{"formula": "SrBiO5N", "sg": "Cm", "xc": "r2SCAN", "magnetization M [μ_B/atom]": 0.0}